Calculated properties

DFT-r2SCAN predicts that Ca2Pd5Si3 [Ibam] has an electrons per atom (filled shells, Pd 4d) of 9.4, a band centre from the Fermi level (filled shells, Pd 4d) of -3.74 eV, an electrons per atom (filled shells, Si 3p) of 3.0 and a band centre from the Fermi level (filled shells, Si 3p) of -3.56 eV. r2SCAN+U+rVV10 predicts that VF4 [Cmmm] has a magnetisation of 0.19 T. DFT-r2SCAN predicts that MgHf3N4 [Pm-3m] has an elastic constant (C11) of 545 GPa, an elastic constant (C12) of 117 GPa and an elastic constant (C44) of 177 GPa. DFT-r2SCAN gives Fe3PdPt2 [Imma] a site moments (Pd) of 0.37 μB. r2SCAN+rVV10 gives C28H12F4I2N2 [P-1] an electrons per atom (filled shells, C 2p) of 2.7, a band centre from the valence band top (filled shells, C 2p) of -5.36 eV, an electrons per atom (filled shells, H 1s) of 0.7, a band centre from the valence band top (filled shells, H 1s) of -6.31 eV, an electrons per atom (filled shells, N 2p) of 3.3 and a band centre from the valence band top (filled shells, N 2p) of -4.00 eV. DFT-r2SCAN predicts that Zr2Ga [P-62m] has a net magnetic moment of 0.0 μB/atom. DFT-r2SCAN gives YAuAl3 [I4mm] a states at the Fermi level of 0.24 per eV per atom. DFT-r2SCAN predicts that Zr9Re4B [P63/mmc] has a unscreened plasma energy of free electrons of 1.91 eV, a least unscreened plasma energy over polarisations of 1.62 eV, a lowest plasmon of 19.30 eV, a sunlight absorbed by an opaque piece of 42 %, a daylight through a 10 nm film of 16 % and a width of hyperbolic range of 0.00 eV. DFT-r2SCAN gives MgTa2Ru3 [P4/mmm] (remark: metallic, and in good metals electrons carry most of the heat) a bulk over shear modulus of 1.70, a longitudinal sound speed of 5.29 km/s, a transverse sound speed of 3.04 km/s, a mean sound speed of 3.37 km/s, a Debye temperature of 402 K and a minimum lattice thermal conductivity of 1.0 W/(m K). DFT-r2SCAN predicts that Ca3Ta3WN8 [R-3m] has a states at the Fermi level of 0.39 per eV per atom. DFT-r2SCAN gives In4GaSn [C2/m] a field gradient Vzz (Ga) of -5.19 ×10²¹ V/m², a field gradient's asymmetry (Ga) of 0.32, a quadrupole coupling size (Ga) of 21.5 MHz, a highest NQR line (Ga) of 10.9 MHz, a field gradient Vzz (Sn) of 0.76 ×10²¹ V/m² and a field gradient's asymmetry (Sn) of 0.51. DFT-r2SCAN gives Y2Ni3CuP4 [P-4m2] an interband ε2 (3 eV) of 13 and an interband ε2 (5 eV) of 8.9. r2SCAN+rVV10 predicts that CsGdMgSe3 [Cmcm] has a field gradient Vzz (Cs) of 4.98 ×10²¹ V/m², a field gradient's asymmetry (Cs) of 0.03, a quadrupole coupling size (Cs) of 0.413 MHz, a highest NQR line (Cs) of 0.089 MHz, a field gradient Vzz (Gd) of 7.90 ×10²¹ V/m² and a field gradient's asymmetry (Gd) of 0.48. DFT-r2SCAN predicts that CaCo2SiAs [I4mm] has a nearest neighbours (Co–Si) of 2.25 Å, a nearest neighbours (Co–As) of 2.32 Å and a nearest neighbours (Ca–As) of 3.06 Å. r2SCAN+rVV10 predicts that K2Se5S4 [P1] has an electron density of states mass of 2.0 m_e, an effective density of conduction states at 300 K of 7.1e+19 per cm³, a distance to the next conduction band of 0.08 eV, a hole mass of 4.6 m_e, a hole density of states mass of 6.6 m_e and an effective density of valence states at 300 K of 4.3e+20 per cm³. r2SCAN+rVV10 gives CsAg2RuBr8 [P-1] a field gradient Vzz (Ru) of -6.00 ×10²¹ V/m², a field gradient's asymmetry (Ru) of 0.56, a quadrupole coupling size (Ru) of 66.8 MHz and a highest NQR line (Ru) of 19.0 MHz.